Calculated properties

Q: What does hybrid DFT (HSE06) give for a (100) slab of NbPd$_2$ (space group No. 139) (film thickness 6.7 Å)?
A: The work function is 4.33 eV.

Q: What does hybrid DFT (HSE06) give for a (100) slab of ZrPd$_3$ (space group No. 139) (film thickness 5.9 Å)?
A: The work function is 4.20 eV.

Q: What does DFT (PBEsol) give for a (001) slab of TiTa (space group No. 129) (film thickness 6.4 Å)?
A: The work function is 3.34 eV.

Q: What does BEEF-vdW give for a (10$\bar{1}$0) slab of CaAs (space group No. 189) (film thickness 18.0 Å)?
A: The work function is 3.37 eV.

Task: estimate the DFT (LDA) result for a (100) slab of Cr$_3$Rh$_4$ (space group No. 139) (film thickness 3.9 Å).
Answer: work function 4.40 eV

Task: estimate the DFT (r2SCAN) result for a (100) slab of Pd$_6$CuAs (space group No. 139) (film thickness 8.1 Å).
Answer: work function 4.91 eV

Q: What does r2SCAN+D3(BJ) give for a 2D slab of titanium(I) fluoride (TiF) (space group No. 166) (4-layer)?
A: The work function is 4.09 eV.

Q: What does DFT (PBEsol) give for a (100) slab of CaAlSi (space group No. 109) (film thickness 12.6 Å)?
A: The work function is 3.69 eV.

Task: estimate the DFT (r2SCAN) result for a (010) slab of NbMoAl$_6$ (space group No. 12) (film thickness 3.9 Å).
Answer: work function 4.33 eV

Task: estimate the DFT (r2SCAN) result for a (100) slab of Hf$_2$NiSi$_2$ (space group No. 127) (film thickness 9.2 Å).
Answer: work function 3.66 eV

Q: What does DFT (PBEsol) give for a (100) slab of Mg$_4$ScSe$_5$ (space group No. 139) (film thickness 5.8 Å)?
A: The work function is 3.51 eV.

Task: estimate the vdW-DF-cx result for a (100) slab of MgPt$_2$Al (space group No. 139) (film thickness 6.1 Å).
Answer: work function 4.21 eV

Q: What does GAM give for the (100) surface of Nb5In2 (space group C2/m) (9.9 Å film)?
A: The work function is 3.63 eV.

Q: What does DFT (PBEsol) give for a (100) slab of ScAuAg (space group No. 129) (film thickness 8.8 Å)?
A: The work function is 3.91 eV.

Task: estimate the rev-vdW-DF2 result for a (100) slab of Ag$_2$CuSbSe$_4$ (space group No. 121) (film thickness 8.6 Å).
Answer: work function 5.02 eV

Q: What does BLYP give for a (10$\bar{1}$0) slab of La$_3$Pd$_2$CuAl$_3$ (space group No. 189) (film thickness 6.3 Å)?
A: The work function is 1.65 eV.

Task: estimate the r2SCAN+rVV10 result for a 2D slab of PbCdSn$_2$S$_4$ (space group No. 6) (2-layer) (remark: doubtful).
Answer: work function 2.93 eV

Task: estimate the hybrid DFT (HSE06) result for a (001) surface slab of ZrTiSn (approximately 8 Å thick, indexed in the ordered unit cell, with Si on the outermost Sn sites).
Answer: work function 3.33 eV

Q: What does HSEsol+SOC give for a (100) slab of WPt$_3$ (space group No. 59) (film thickness 9.1 Å)?
A: The work function is 5.56 eV.

Task: estimate the hybrid DFT (HSE06) result for a (11$\bar{2}$0) slab of Ba$_2$Pt$_2$Al (space group No. 166) (film thickness 8.7 Å).
Answer: work function 2.39 eV

Q: What does HSE12 give for a (11$\bar{2}$0) slab of Zr$_3$NbC$_2$N$_2$ (space group No. 166) (film thickness 6.4 Å)?
A: The work function is 3.15 eV.

Q: What does WC give for a (10$\bar{1}$0) slab of AuIn$_2$Sn$_2$Sb (space group No. 166) (film thickness 9.2 Å)?
A: The work function is 4.15 eV.

Task: estimate the PBEsol+SOC result for a (0001) slab of Ru$_2$Co (space group No. 164) (film thickness 6.3 Å).
Answer: work function 5.36 eV

Q: What does DFT (PBEsol) give for a (001) surface slab of ScZrBi (approximately 8 Å thick, indexed in the ordered unit cell, with Li on the outermost Sc sites)?
A: The work function is 3.97 eV.